First-principles data

monoclinic Ac2CoMnO6 (space group C2/m) (transition: Curie) was studied in r2SCAN+U fit to orders, mean field, where its mean-field Curie temperature by the fit to orders equals 498 K.

cubic KPdCrF6 (space group F-43m) (transition: Curie) was studied in r2SCAN+U fit to orders, mean field, where its mean-field Curie temperature by the fit to orders equals 240 K.

Fe5SiO8 (space group R3m) (transition: Curie) was studied in r2SCAN+U fit to orders, where its mean-field Curie temperature by the fit to orders equals 822 K, its Curie-Weiss temperature by the fit to orders equals -460 K, its magnon bandwidth by the fit to orders equals 132 meV and its spin-wave stiffness by the fit to orders equals 247 meV Å².

monoclinic NaCr5Se8 (space group C2/m) was studied in r2SCAN fit to orders, mean field, where its mean-field Curie temperature by the fit to orders equals 415 K.

Within r2SCAN+U fit to orders, mean field, monoclinic Na2CrF4 (space group P21/c) is found to have a mean-field Curie temperature by the fit to orders of 16 K.

Within r2SCAN+U fit to orders, RbCo2F6 (space group F-43m) (transition: Curie) is found to have a mean-field Curie temperature by the fit to orders of 401 K.

LaYNiMnO6 (space group P-1) (transition: Curie) was studied in r2SCAN fit to orders, mean field, where its mean-field Curie temperature by the fit to orders equals 241 K.

monoclinic CdFeF6 (space group C2) (transition: Curie) was studied in r2SCAN+U fit to orders, mean field, where its mean-field Curie temperature by the fit to orders equals 36 K.

monoclinic Mn2O3 (space group Cc) (transition: Curie) was studied in r2SCAN+U fit to orders, where its mean-field Curie temperature by the fit to orders equals 240 K, its Curie-Weiss temperature by the fit to orders equals 240 K, its magnon bandwidth by the fit to orders equals 66 meV and its spin-wave stiffness by the fit to orders equals 55 meV Å². In experiments on Mn2O3 (γ, I41/amd), the Curie-Weiss temperature is -150 K (approximate).

Within r2SCAN+U fit to orders, mean field, monoclinic TiVF6 (space group P21/c) is found to have a mean-field Curie temperature by the fit to orders of 74 K.

Within r2SCAN+U fit to orders, mean field, PrMnO3 (space group Pnma) is found to have a mean-field Curie temperature by the fit to orders of 623 K.

MnF3 (space group P6/m) was studied in r2SCAN+U fit to orders, mean field, where its mean-field Curie temperature by the fit to orders equals 264 K.